First-principles data

Task: estimate the r2SCAN, against HSE06's band edges result for a thallium atom occupying a mercury lattice site in AgHgPO₄ (Fdd2, No. 43).
Answer: donor energy level below the bottom of the conduction band 0.84 eV, acceptor level above the VBM 1.04 eV and depth ΔE of the deepest defect level from the closer of E_c and E_v 0.84 eV

Task: estimate the r2SCAN+rVV10, against HSE06's band edges result for interstitial F in Ag2HgGeTeS3 (Cm).
Answer: donor energy level below the bottom of the conduction band 0.66 eV, acceptor level above the VBM 0.14 eV and depth ΔE of the deepest defect level from the closer of E_c and E_v 0.14 eV

Q: What does r2SCAN, against HSE06's band edges give for a nitrogen interstitial in magnesium oxide (MgO) (Fm-3m, No. 225)?
A: The donor energy level below the bottom of the conduction band is 4.07 eV, the acceptor level above the VBM is 3.94 eV and the depth ΔE of the deepest defect level from the closer of E_c and E_v is 2.60 eV.

Task: estimate the r2SCAN, against HSE06's band edges result for a molybdenum atom occupying a tungsten lattice site in Sn₅W₈O₂₂ (P6₃/m, No. 176).
Answer: donor energy level below the bottom of the conduction band 2.19 eV, acceptor level above the VBM 1.86 eV, depth ΔE of the deepest defect level from the closer of E_c and E_v 0.49 eV, peak emission energy E_em of the defect 1.38 eV and classical barrier for nonradiative carrier capture 0.97 eV

Task: estimate the r2SCAN, against HSE06's band edges result for a nickel atom occupying an aluminum lattice site in Cu₂InAlSeS₃ (P1, No. 1).
Answer: donor energy level below the bottom of the conduction band 1.66 eV, acceptor level above the VBM 1.07 eV and depth ΔE of the deepest defect level from the closer of E_c and E_v 0.80 eV

Task: estimate the r2SCAN, against HSE06's band edges result for Se vacancy in spinel Y2CdSe4 (Fd-3m).
Answer: donor energy level below the bottom of the conduction band 0.10 eV and depth ΔE of the deepest defect level from the closer of E_c and E_v 0.10 eV

Q: What does r2SCAN, against HSE06's band edges give for a rhodium atom occupying a tin lattice site in columbite-type tin dioxide?
A: The donor energy level below the bottom of the conduction band is 1.48 eV, the acceptor level above the VBM is 2.75 eV and the depth ΔE of the deepest defect level from the closer of E_c and E_v is 1.48 eV.

Task: estimate the r2SCAN+rVV10, against HSE06's band edges result for a magnesium interstitial in Ag₂In₂Te₃Se (C2, No. 5).
Answer: donor energy level below the bottom of the conduction band 0.08 eV and depth ΔE of the deepest defect level from the closer of E_c and E_v 0.08 eV

Q: What does r2SCAN, against HSE06's band edges give for interstitial F in Ruddlesden-Popper Ba2ZrO4 (I4/mmm)?
A: The donor energy level below the bottom of the conduction band is 3.53 eV, the acceptor level above the VBM is 1.07 eV and the depth ΔE of the deepest defect level from the closer of E_c and E_v is 1.07 eV.

Q: What does a hydrogen-like model (on r2SCAN's band mass) give for interstitial Cu in bixbyite In2O3 (Ia-3) (remark: a hydrogen-like estimate)?
A: The donor energy level below the bottom of the conduction band is 0.03 eV.

Task: estimate the a hydrogen-like model (on r2SCAN+rVV10's band mass) result for Cl on Se's site in zinc-blende MgSe (F-43m) (remark: a hydrogen-like estimate).
Answer: donor energy level below the bottom of the conduction band 0.07 eV and depth ΔE of the deepest defect level from the closer of E_c and E_v 0.07 eV

Q: What does a hydrogen-like model (on r2SCAN's band mass) give for a copper interstitial in In₄SnSe₄ (Pa-3, No. 205) (remark: a hydrogen-like estimate)?
A: The donor energy level below the bottom of the conduction band is 0.01 eV and the depth ΔE of the deepest defect level from the closer of E_c and E_v is 0.01 eV.

Task: estimate the a hydrogen-like model (on r2SCAN+rVV10's band mass) result for interstitial Ca in β-SnS (Cmcm) (remark: a hydrogen-like estimate).
Answer: donor energy level below the bottom of the conduction band 0.00 eV and depth ΔE of the deepest defect level from the closer of E_c and E_v 0.00 eV

Q: What does a hydrogen-like model (on r2SCAN's band mass) give for a hydrogen interstitial in YTa₃N₆ (P2₁/m, No. 11) (remark: a hydrogen-like estimate)?
A: The donor energy level below the bottom of the conduction band is 0.00 eV and the depth ΔE of the deepest defect level from the closer of E_c and E_v is 0.00 eV.

Task: estimate the r2SCAN, against HSE06's band edges result for a molybdenum atom occupying a silicon lattice site in 4H-silicon carbide.
Answer: donor energy level below the bottom of the conduction band 1.77 eV and depth ΔE of the deepest defect level from the closer of E_c and E_v 1.37 eV

Task: estimate the r2SCAN, against HSE06's band edges result for a vanadium atom occupying a molybdenum lattice site in Nb₂MoO₈ (P1, No. 1).
Answer: donor energy level below the bottom of the conduction band 2.23 eV, acceptor level above the VBM 1.07 eV, depth ΔE of the deepest defect level from the closer of E_c and E_v 1.07 eV, peak emission energy E_em of the defect 1.64 eV and classical barrier for nonradiative carrier capture 0.69 eV

Task: estimate the r2SCAN, against HSE06's band edges result for a hydrogen interstitial in Mg₂ZnAs₂ (P3m1, No. 156).
Answer: donor energy level below the bottom of the conduction band 0.48 eV, depth ΔE of the deepest defect level from the closer of E_c and E_v 0.48 eV, acceptor level above the VBM 0.65 eV and H⁺ interstitial formation energy at the valence band edge 1.28 eV

Q: What does r2SCAN, against HSE06's band edges give for a sulfur interstitial in wolframite-type indium tantalate?
A: The donor energy level below the bottom of the conduction band is 2.63 eV, the acceptor level above the VBM is 3.66 eV and the depth ΔE of the deepest defect level from the closer of E_c and E_v is 2.63 eV.

Task: estimate the r2SCAN, against HSE06's band edges result for interstitial Li in fergusonite LuNbO4 (C2/c).
Answer: donor energy level below the bottom of the conduction band 0.97 eV and depth ΔE of the deepest defect level from the closer of E_c and E_v 0.97 eV

Q: What does r2SCAN, against HSE06's band edges give for a lithium self-interstitial in lithium triniobate (LiNb₃O₈) (P2₁/c, No. 14)?
A: The donor energy level below the bottom of the conduction band is 0.53 eV and the depth ΔE of the deepest defect level from the closer of E_c and E_v is 0.53 eV.

Q: What does r2SCAN+rVV10, against HSE06's band edges give for a bismuth atom occupying a selenium lattice site in Mg₄CdSe₅ (P3m1, No. 156)?
A: The donor energy level below the bottom of the conduction band is 1.88 eV, the acceptor level above the VBM is 1.58 eV and the depth ΔE of the deepest defect level from the closer of E_c and E_v is 1.04 eV.

Task: estimate the r2SCAN, against HSE06's band edges result for a manganese atom occupying an aluminum lattice site in monoclinic aluminum niobate.
Answer: donor energy level below the bottom of the conduction band 2.04 eV, acceptor level above the VBM 4.05 eV and depth ΔE of the deepest defect level from the closer of E_c and E_v 2.04 eV

Q: What does a hydrogen-like model (on r2SCAN+rVV10's band mass) give for a silver interstitial in HgGaSbTe (R3m, No. 160) (remark: a hydrogen-like estimate)?
A: The donor energy level below the bottom of the conduction band is 0.00 eV and the depth ΔE of the deepest defect level from the closer of E_c and E_v is 0.00 eV.

Q: What does r2SCAN, against HSE06's band edges give for interstitial Li in HfZrO4 (P-4m2)?
A: The donor energy level below the bottom of the conduction band is 0.56 eV, the acceptor level above the VBM is 5.40 eV and the depth ΔE of the deepest defect level from the closer of E_c and E_v is 0.56 eV.